DFT results

Formula, Space group, System, Theory, Remark, γ_surf [J m⁻²]
WRh₅, "Amm2, no. 38", "(010) slab, 8.2 Å film", r²SCAN+SOC, -, 2.9
BaPdZnAl, "R3m, no. 160", "(11-20) slab, 8.7 Å film", PET-OMAD-S (machine-learned potential), -, 0.9
NbNiSn, "F-43m, no. 216", "(110) slab, 8.4 Å film", optB86b-vdW, doubtful: it includes the strain energy of another functional's geometry, 1.6
Ni₂CuAl, "I4/mmm, no. 139", "(100) slab, 9.3 Å film", MACE-MPA-0 (machine-learned potential), -, 1.9
PdAgSn₄, "P4/mmm, no. 123", "(101) slab, 3.8 Å film", r²SCAN, -, 0.5
YInSn, "P3m1, no. 156", "(11-20) slab, 11.4 Å film", MACE-MPA-0 (machine-learned potential), -, 0.4
LaRh₄Sn₆, "I-42m, no. 121", "(001) slab, 9.6 Å film", r²SCAN, -, 1.0
Sr₂PtAl, "R3m, no. 160", "(11-20) slab, 4.3 Å film", PBEsol, -, 0.6
RbLiBr2, Immm, "(100) surface, 10.7 Å film", PBEsol+D3, doubtful: it includes the strain energy of another functional's geometry, 0.3
VWMo₂Si₈, "Cmm2, no. 35", "(010) slab, 7.8 Å film", PBEsol, -, 2.6
Y5Pd4In, P4/mmm, "(110) surface, 7.4 Å film", MACE-MPA-0 (machine-learned potential), -, 0.8
Nb2Pd, Fmmm, "(100) surface, 5.4 Å film", r²SCAN, -, 2.4
ZnO, Pnma, "(001) surface, 10.4 Å film", r²SCAN+D3(BJ), -, 0.8
Ti₂WRh, "P4/mmm, no. 123", "(110) slab, 4.4 Å film", PET-OMat-S (machine-learned potential), -, 2.2
WPt₅Cu₄, "P4/mmm, no. 123", "(110) slab, 7.8 Å film", vdW-DF, doubtful: it includes the strain energy of another functional's geometry, 1.8
MoRu₂, "P6₃/mmc, no. 194", "(0001) slab, 19.6 Å film", r²SCAN, -, 2.2